First-principles data

With HSE06, we obtain for BaCaHf2O6 (I-42m) a calculated E_gap of 5.73 eV.
Calculations on Li2NdTe2 (P-3m1) with r2SCAN yield a volume of 26.6 Å³ per atom.